Ti6GeSi2 (space group #189); r²SCAN; width of hyperbolic range: 0.00 eV; mean interband ε2 from 800 to 2500 nm: 33
C40 WAl2; r²SCAN; width of hyperbolic range: 0.00 eV; mean interband ε2 from 800 to 2500 nm: 35
Co2Pd3 (space group #166); r²SCAN; width of hyperbolic range: 0.00 eV; mean interband ε2 from 800 to 2500 nm: 54
La2PdPt3Sn4 (space group #115); r²SCAN; width of hyperbolic range: 0.00 eV; mean interband ε2 from 800 to 2500 nm: 30
Mg4Pd3Pt (space group #166); r²SCAN; width of hyperbolic range: 0.00 eV; mean interband ε2 from 800 to 2500 nm: 25
Ba2Pt4In3Sn (space group #115); r²SCAN; width of hyperbolic range: 0.00 eV; mean interband ε2 from 800 to 2500 nm: 37
Sc4RhZn2Al (space group #166); r²SCAN; width of hyperbolic range: 0.00 eV; mean interband ε2 from 800 to 2500 nm: 32
Ba3PtIn3Sn2 (space group #189); r²SCAN; width of hyperbolic range: 0.00 eV; mean interband ε2 from 800 to 2500 nm: 30
In5Sn4Bi (space group #123); r²SCAN; width of hyperbolic range: 0.00 eV; mean interband ε2 from 800 to 2500 nm: 50
Ca3MgIn12 (space group P4/mmm); r²SCAN; width of hyperbolic range: 0.00 eV; mean interband ε2 from 800 to 2500 nm: 65
MgRh3Zn2 (space group #123); r²SCAN; width of hyperbolic range: 0.00 eV; mean interband ε2 from 800 to 2500 nm: 19
Ba2Au3Bi (space group Fmmm); r²SCAN; width of hyperbolic range: 0.07 eV; mean interband ε2 from 800 to 2500 nm: 19
Ca2Cu4ZnSi3 (space group #115); r²SCAN; width of hyperbolic range: 0.00 eV; mean interband ε2 from 800 to 2500 nm: 29
La3NiRh6Pt2 (space group #166); r²SCAN; width of hyperbolic range: 0.00 eV; mean interband ε2 from 800 to 2500 nm: 56
Y2AuZn (space group #123); r²SCAN; width of hyperbolic range: 0.00 eV; mean interband ε2 from 800 to 2500 nm: 38
YbFe2O4 (space group C2/m); r2SCAN+U; width of hyperbolic range: 0.85 eV; mean interband ε2 from 800 to 2500 nm: 0.20
Ca2Mg17 (space group #166); r²SCAN; width of hyperbolic range: 0.00 eV; mean interband ε2 from 800 to 2500 nm: 57
CaAu2GaAl (space group #129); r²SCAN; width of hyperbolic range: 0.00 eV; mean interband ε2 from 800 to 2500 nm: 41
Y2RhTe (space group #160); r2SCAN+rVV10; width of hyperbolic range: 0.00 eV; mean interband ε2 from 800 to 2500 nm: 8.3
GaSn2Bi (space group #160); r2SCAN+rVV10; width of hyperbolic range: 0.00 eV; mean interband ε2 from 800 to 2500 nm: 72
Ag2Ga4Al3 (space group P-1); r²SCAN; width of hyperbolic range: 0.00 eV; mean interband ε2 from 800 to 2500 nm: 89
MgPd2Zn2 (space group P4/mbm); r²SCAN; width of hyperbolic range: 0.00 eV; mean interband ε2 from 800 to 2500 nm: 22
PdCu2Zn6 (space group #189); r²SCAN; width of hyperbolic range: 0.00 eV; mean interband ε2 from 800 to 2500 nm: 35
LaPdZn2Al (space group #44); r²SCAN; width of hyperbolic range: 0.00 eV; mean interband ε2 from 800 to 2500 nm: 45
La2Pd6AsP (space group #59); r²SCAN; width of hyperbolic range: 0.00 eV; mean interband ε2 from 800 to 2500 nm: 27
Ni5RuZn4 (space group P4/mmm); r²SCAN; width of hyperbolic range: 0.00 eV; mean interband ε2 from 800 to 2500 nm: 51
Ca3Ir4Ge4 (space group Immm); r²SCAN; width of hyperbolic range: 0.14 eV; mean interband ε2 from 800 to 2500 nm: 31
YPd5Ge (space group #123); r²SCAN; width of hyperbolic range: 0.00 eV; mean interband ε2 from 800 to 2500 nm: 17
Sc3ZrGe2C2 (space group P3m1); r²SCAN; width of hyperbolic range: 0.26 eV; mean interband ε2 from 800 to 2500 nm: 17
Sc5Ti3N8 (space group #166); r²SCAN; width of hyperbolic range: 0.00 eV; mean interband ε2 from 800 to 2500 nm: 2.7
Nd2Co2Al (space group Immm); r²SCAN; width of hyperbolic range: 0.00 eV; mean interband ε2 from 800 to 2500 nm: 36
Sr3Rh3Ga8 (space group #71); r²SCAN; width of hyperbolic range: 0.00 eV; mean interband ε2 from 800 to 2500 nm: 37